Computed values

With DD-r2SCAN, we obtain for Fe on Al's site in rhombohedral LaAlO3 (R-3c) (in its lowest form at each charge) (remark: rough, as the host's stress is far from linear; not checked against measurements) a pressure coefficient of ε(0/-1) − EV of 27 meV/GPa and a d(EC − ET)/dp, 0/-1 level of -35 meV/GPa.